Computed values

orthorhombic Sr2OBr2 (Ibam) by r2SCAN meta-GGA → static dielectric constant 9.7
RbP3 (I4/mcm) by GGA-PBEsol (remark: doubtful) → static dielectric constant 8.2
trigonal ordered K0.5Na0.5ZnSb (P-3m1) by SOGGA (remark: doubtful) → static dielectric constant 19.0
ilmenite-type sodium niobate (R-3), +2% (0001) biaxial strain, out-of-plane dimension fixed by r2SCAN meta-GGA → static dielectric constant 15.2; vs expt.: unstrained NaNbO3 (Pbcm): static permittivity = 209 (approximate value)
Na2ScGaS4 (I-4) by DFT-LDA → static dielectric constant 8.4
monoclinic ordered NaAlS1.5Te0.5 (C2) by r2SCAN meta-GGA → static dielectric constant 7.6
cubic barium zirconate (Pm-3m), -2% [001] uniaxial strain by GGA-PBEsol → static dielectric constant 102.2; vs expt.: unstrained BaZrO3 (Pm-3m): static permittivity = 39
monoclinic Bi2InSe4Cl (C2/m) by GGA-PBEsol (remark: doubtful) → static dielectric constant 53.3
trigonal LaPbSbO6 (P312) by GGA-PBEsol → static dielectric constant 15.7
orthorhombic ordered Al0.75Ga0.25P0.75As0.25 (Pmm2) by r2SCAN meta-GGA → static dielectric constant 10.2
YScS4 (P-1) by GGA-PBEsol → static dielectric constant 13.7
trigonal BaMgAsH (P3m1) by r2SCAN meta-GGA → static dielectric constant 14.2